(11-20) Zr9O2N4 surface (space group P-3c1) / DFT-r2SCAN / surface energy 2.37 J/m2
Tl2WO4 (thallous tungstate) (space group P-1), (01-1) facet / r2SCAN+rVV10 / surface energy 0.39 J/m2
RuOsTe4 (space group P2/m), (001) surface / r2SCAN+rVV10 (remark: may be polar) / surface energy 1.34 J/m2
(11-22) YTiNb2S6 surface (space group P6322) / DFT-r2SCAN (remark: perhaps lowered by a distortion) / surface energy 1.00 J/m2
Tl3PO4 (space group P63), (21-30) surface / r2SCAN+rVV10 / surface energy 0.32 J/m2
(12-32) Ga13Al14Ge2As27 surface (space group R3) / DFT-r2SCAN / surface energy 1.01 J/m2
(100) Pt3AlGeSi surface (space group P21/c) / DFT-r2SCAN / surface energy 1.18 J/m2
Lu5MgSc5SiO18 (space group Cm), (001) surface / DFT-r2SCAN / surface energy 0.99 J/m2
(311) NbFeBeAl surface (space group F-43m), non-spin-polarized / DFT-r2SCAN (remark: may be polar) / surface energy 2.83 J/m2
Na3TaS4 (sodium tetrathiotantalate) (space group P-421c), (001) facet / DFT-r2SCAN / surface energy 0.28 J/m2
Fe2Pt3Al (space group P21/m), (121) surface / DFT-r2SCAN / surface energy 1.70 J/m2
Na2Ca11Mg21Pt2O36 (space group Cm), (001) surface / DFT-r2SCAN (remark: may be polar) / surface energy 2.22 J/m2
NaHf5Ta3Sb4S24 (space group P312), (0001) surface / DFT-r2SCAN / surface energy 0.05 J/m2
ZrIrSi (space group Pnma), (201) surface / DFT-r2SCAN / surface energy 2.37 J/m2
(231) Ni4Si surface (space group I4/m), non-spin-polarized / DFT-r2SCAN / surface energy 2.23 J/m2
HfSb2 (space group I4/mcm), (111) surface / r2SCAN+rVV10 / surface energy 1.26 J/m2
(102) alpha-europium(II) metaborate surface / DFT-r2SCAN / surface energy 0.50 J/m2
Mg4Nb2O9 (space group P-3c1), (10-14) surface / DFT-r2SCAN / surface energy 1.29 J/m2
(01-15) Zr5Ta4C5N4 surface (space group R-3m) / DFT-r2SCAN / surface energy 2.33 J/m2
purple gold (AuAl2), (331) facet / DFT-r2SCAN / surface energy 1.31 J/m2
(111) Mg3Cu2Al surface (space group Fd-3m) / DFT-r2SCAN / surface energy 1.11 J/m2
(101) orthorhombic tungsten(IV) oxide surface (space group Pnma) / r2SCAN+U / surface energy 1.67 J/m2
BeCoRhO4 (space group P4122), (102) surface, no spin / DFT-r2SCAN (remark: may be polar) / surface energy 1.97 J/m2
(010) BaPd surface (space group Cmcm) / DFT-r2SCAN / surface energy 0.33 J/m2